Task: estimate the DFT (r2SCAN) result for a Σ11(113) grain boundary in Ir with P in hole 1.
Answer: grain boundary excess volume 0.993 Å and specific resistance AR 0.659 fΩ m²

Q: What does r2SCAN (CP2K, on a learned potential's structure, mesh ang: 44, transmission mesh ang: 200) give for the C-segregated Σ5(310) boundary in Cu (interstitial position 2)?
A: The specific resistance AR is 0.616 fΩ m².

Task: estimate the r2SCAN (VASP, on a learned potential's structure) result for O hopping along O-Si⁴⁺-O in amorphous SiO2, model A (around 49: Si-O-Si 131° and 146°) at -2.2% strain.
Answer: migration energy 1.53 eV

Task: estimate the CCSD(T) at the basis limit result for the Al(CH₃) + H₃Si–SiH₂F insertion reaction.
Answer: insertion TS energy relative to isolated reactants 58.48 kJ mol⁻¹ and reaction energy ΔE -105.99 kJ mol⁻¹

Task: estimate the r2SCAN (our DFT code, unrelaxed) result for C_Si in the film at the a-Ti₀.₅₀Si₀.₅₀/Si interface (sample 18, site 12, neighbors: 8 Ti, 1 Si).
Answer: impurity segregation energy from the bulk -0.12 eV and electron Schottky barrier shift Δφ_Bn -0.02 eV

Q: What does r2SCAN (CP2K, on a learned potential's structure) give for Ca migration along O-Si⁴⁺-O in a-SiO₂ under +2.0% strain (model A, around site 137, Si-O-Si angles 174° and 123°)?
A: The formation energy (reference: atom in c-Si) is -1.65 eV.

Q: What does HSE06 (CP2K, on relaxed structures, arrangements: 3, auxiliary basis: admm-tz2p) give for Si hopping along Si⁰-Si²⁺-O at a thick Si(001)/SiO2 interface, model A (entry 18: Si-Si 2.41 Å, Si-O-Si 135°) at -3.0% strain?
A: The E_final − E_initial for the jump is 0.270 eV.

Q: What does hybrid DFT (HSE06) give for H (q = +1) diffusing via the O-Si⁴⁺-O path in amorphous SiO₂ (model A, site 100, Si-O-Si bond angles of 144° and 140°)?
A: The formation energy referenced to the atom in crystalline Si and the host in the same charge state is -5.00 eV.

Q: What does r2SCAN (VASP, relaxed) give for substitutional As on Si site 1 (1 Ti and 4 Si neighbors) in layer 2 of the a-Ti₀.₅₀Si₀.₅₀/Si interface (sample 7)?
A: The impurity segregation energy from the bulk is -0.23 eV, the electron Schottky barrier shift Δφ_Bn is -0.202 eV and the ΔV (doped − undoped) is 1.88 Å³.

Task: estimate the LDA (CP2K, on a learned potential's structure, mesh ang: 28, transmission mesh ang: 130) result for a Σ19(116) grain boundary in Mo with S in hole 1.
Answer: specific resistance AR 1.142 fΩ m²

Task: estimate the r2SCAN (our DFT code, unrelaxed, k points: 4) result for Al for Si in plane 4 (site 4, with 4 Si as neighbours) at a contact of amorphous Ti0.50Si0.50 on Si, sample 9.
Answer: impurity segregation energy from the bulk -0.95 eV and electron Schottky barrier shift Δφ_Bn 0.576 eV

Task: estimate the r2SCAN (CP2K, on a learned potential's structure, mesh ang: 28, transmission mesh ang: 130) result for a Σ3 twist (110) grain boundary in Cu with its tight atom taken out.
Answer: specific resistance AR 0.133 fΩ m²